DFT results

When Pb2Se2VO8Cl (P21) (+1.5% shear strain between [010] and [100]) is calculated with r²SCAN, the average nearest-neighbour interatomic distance is 1.905 Å, the shortest O–neighbor distance in the first coordination shell is 1.636 Å and the longest O–X distance (X = first-shell neighbor) is 1.976 Å.
When gray antimony (Sb) ((0001) in-plane biaxial strain of +2.25%, no out-of-plane cell relaxation) is calculated with GGA-PBEsol, the average nearest-neighbour interatomic distance is 2.961 Å, the shortest Sb–neighbor distance in the first coordination shell is 2.961 Å and the longest Sb–X distance (X = first-shell neighbor) is 3.357 Å.
We ran r²SCAN on A15 Nb3Sb ((111) in-plane biaxial strain of +2%, no out-of-plane cell relaxation) and found that its average nearest-neighbour interatomic distance is 2.753 Å, its shortest Nb–neighbor distance in the first coordination shell is 2.676 Å and its longest Nb–X distance (X = first-shell neighbor) is 3.319 Å.
We ran GGA-PBE on ordered Hg0.5Cd0.5Te (P63mc, no. 186) (at the lattice parameters of HgZnTe2) and found that its average nearest-neighbour interatomic distance is 2.777 Å and its average nearest-neighbor distance at the 4-coordinate Cd site is 2.774 Å.
When a nanosheet of CuLiBr2 (uniaxially strained in-plane by -1%, normal to a shortest lattice vector) is calculated with GGA-PBE, the average nearest-neighbour interatomic distance is 2.518 Å, the distance between the outermost atomic planes is 2.817 Å, the shortest Cu–neighbor distance in the first coordination shell is 2.517 Å, the longest Cu–X distance (X = first-shell neighbor) is 2.520 Å and the transverse in-plane strain ε_trans is 0.044 %.
When CuAsSe2 (R3m, no. 160) (at the lattice parameters of CuPSe2) is calculated with GGA-PBE, the average nearest-neighbour interatomic distance is 2.412 Å and the average nearest-neighbor distance at the 4-coordinate As site is 2.481 Å.
We ran GGA-PBEsol on GaAlAs2 (R3m) (on the lattice of GaAlP2) and found that its average nearest-neighbour interatomic distance is 2.369 Å and its average nearest-neighbor distance at the 4-coordinate As site is 2.370 Å.
We ran r²SCAN on a sheet of TiSTe (+3% uniaxial strain along a shortest lattice vector, other dimensions held) and found that its average nearest-neighbour interatomic distance is 2.534 Å, its distance between the outermost atomic planes is 3.016 Å, its shortest S–neighbor distance in the first coordination shell is 2.403 Å and its longest S–X distance (X = first-shell neighbor) is 2.423 Å.
When As2Se3 (C2/m) (+4.5% biaxial strain in the (100) plane, other dimensions held) is calculated with PBE+D3(BJ), the average nearest-neighbour interatomic distance is 2.540 Å, the shortest Se–neighbor distance in the first coordination shell is 2.442 Å and the longest Se–X distance (X = first-shell neighbor) is 3.123 Å.
When InGaSe2 (I222) (+3.6% biaxial strain in the (001) plane, other dimensions held) is calculated with r²SCAN, the average nearest-neighbour interatomic distance is 2.713 Å, the shortest Ga–neighbor distance in the first coordination shell is 2.455 Å and the longest Ga–X distance (X = first-shell neighbor) is 3.525 Å.
When W2TaN3 (P-3m1, no. 164) (at the lattice parameters of TaNb2N3) is calculated with GGA-PBEsol, the average nearest-neighbour interatomic distance is 2.172 Å and the average nearest-neighbor distance at the 6-coordinate W site is 2.196 Å.
We ran GGA-PBE on WMoO6 (Cmm2) (+2% uniaxial strain along [100], other dimensions held) and found that its average nearest-neighbour interatomic distance is 1.786 Å, its shortest O–neighbor distance in the first coordination shell is 1.742 Å and its longest O–X distance (X = first-shell neighbor) is 1.807 Å.
When ordered FeSn0.25Si0.75 (R3, no. 146) (+1% strain along [0001], no Poisson relaxation) is calculated with GGA-PBE, the average nearest-neighbour interatomic distance is 2.349 Å, the shortest Sn–neighbor distance in the first coordination shell is 2.540 Å and the longest Sn–X distance (X = first-shell neighbor) is 2.911 Å.
When SnHfS4 (Cmmm, no. 65) (+1.5% strain along [100], no Poisson relaxation) is calculated with GGA-PBEsol, the average nearest-neighbour interatomic distance is 2.508 Å, the shortest S–neighbor distance in the first coordination shell is 2.494 Å and the longest S–X distance (X = first-shell neighbor) is 2.636 Å.
We ran GGA-PBE on ordered AlAs0.5P0.5 (P21/m, no. 11) (at the lattice parameters of Ga2AsP) and found that its average nearest-neighbour interatomic distance is 2.386 Å and its average nearest-neighbor distance at the 4-coordinate Al site is 2.474 Å.
We ran GGA-PBEsol on Pb2CGe (R3m, no. 160) (sheared by +3.6% between the [0001] and [1-100] axes) and found that its average nearest-neighbour interatomic distance is 2.405 Å, its shortest Pb–neighbor distance in the first coordination shell is 2.278 Å and its longest Pb–X distance (X = first-shell neighbor) is 2.433 Å.
When hexagonal ZnTe (P63mc, no. 186) ((0001) in-plane biaxial strain of +2.4%, no out-of-plane cell relaxation) is calculated with GGA-PBE, the average nearest-neighbour interatomic distance is 2.705 Å, the shortest Zn–neighbor distance in the first coordination shell is 2.705 Å and the longest Zn–X distance (X = first-shell neighbor) is 2.724 Å.
When Sc3LaO6 (P3m1, no. 156) (at the lattice parameters of LaY3O6) is calculated with GGA-PBEsol, the average nearest-neighbour interatomic distance is 2.188 Å and the mean distance between the Sc site and its first-shell neighbors is 2.212 Å.
We ran GGA-PBEsol on Al2ZnSe4 (Fd-3m, no. 227) (at the lattice parameters of ZnMn2Se4) and found that its average nearest-neighbour interatomic distance is 2.448 Å and its average nearest-neighbor distance at the 6-coordinate Al site is 2.527 Å.
We ran PBE+D3(BJ) on ReSSe (P-1, no. 2) ((001) in-plane biaxial strain of +2%, no out-of-plane cell relaxation) and found that its average nearest-neighbour interatomic distance is 2.425 Å, its shortest Se–neighbor distance in the first coordination shell is 2.476 Å and its longest Se–X distance (X = first-shell neighbor) is 2.652 Å.
We ran GGA-PBE on Mo2Nb (P-3m1, no. 164) (sheared by +1.5% between the [1-100] and [0001] axes) and found that its average nearest-neighbour interatomic distance is 2.759 Å, its shortest Mo–neighbor distance in the first coordination shell is 2.754 Å and its longest Mo–X distance (X = first-shell neighbor) is 2.793 Å.
When Ga4Ni3Pt (R3, no. 146) ((0001) in-plane biaxial strain of +1.5%, no out-of-plane cell relaxation) is calculated with GGA-PBE, the average nearest-neighbour interatomic distance is 2.466 Å, the shortest Ni–neighbor distance in the first coordination shell is 2.456 Å and the longest Ni–X distance (X = first-shell neighbor) is 2.982 Å.
We ran LDA on Ni2Co4MoTa (Amm2, no. 38) ((010) in-plane biaxial strain of +1.6%, no out-of-plane cell relaxation) and found that its average nearest-neighbour interatomic distance is 2.456 Å, its shortest Ni–neighbor distance in the first coordination shell is 2.427 Å and its longest Ni–X distance (X = first-shell neighbor) is 2.644 Å.
When SnSiO4 (Cmmm) (+4.5% shear strain between [100] and [010]) is calculated with GGA-PBEsol, the average nearest-neighbour interatomic distance is 1.840 Å, the shortest Sn–neighbor distance in the first coordination shell is 2.020 Å and the longest Sn–X distance (X = first-shell neighbor) is 2.082 Å.